First-principles data

AgCl6Pb2 in P42/mnm; r²SCAN+rVV10; bare Drude plasma energy: 1.52 eV; minimum Drude plasma frequency over polarization directions: 0.47 eV; lowest plasmon energy: 1.25 eV; transparency window width above the plasmon energy: 0.68 eV; percentage of solar radiation absorbed by an opaque slab: 81 %; visible light transmission (VLT) through a 10 nm film: 89 %
O8SbSn2Tl in Cmmm; r²SCAN; density of states effective mass for electrons: 0.18 m₀; Nc at 300 K: 1.9e+18 per cm³; energy separation to the next conduction band: 4.00 eV; hole eff. mass: 1.3 m₀; density of states effective mass of holes: 3.9 m₀; Nv at 300 K: 1.9e+20 per cm³
MoTaW6 in P4/mmm; r²SCAN (remark: metallic, and in good metals electrons carry most of the heat); electronic thermal conductivity LσT at 300 K (Wiedemann–Franz): 130 W m⁻¹ K⁻¹; K/G: 2.09; longitudinal speed of sound: 5.25 km/s; shear sound velocity: 2.83 km/s; Debye sound velocity vD: 3.16 km/s; Debye temperature TD: 373 K; minimum lattice thermal conductivity κ_min: 0.95 W m⁻¹ K⁻¹
BiTe4Y5 in Immm; r²SCAN+rVV10; D(EF): 0.52 per eV per atom